{"compound": "OH-terminated α-cristobalite SiO2(101) bearing 4.9 single Si–OH groups per square nanometer", "system": "surface O atom (bonded to H, and to C of the adsorbate; accepting an H bond from O, donating an H bond to O; 1.2 Å above the adsorbate-free surface's top heavy atom) beside reacted MeCHO (turned into C2H5O2 (with OH from the slab, on Si)), coverage 0.61 per nm²", "method": "HSE06 ΔSCF on r2SCAN+rVV10 geometries", "remark": "its lab check passed, but had no case like this; other products may be lower", "oxygen 1s ionisation energy referred to the adsorbate-free surface's vacuum level after calibration against a single measured line [eV]": 538.56, "O 1s core-level shift with respect to the substrate line [eV]": 0.61}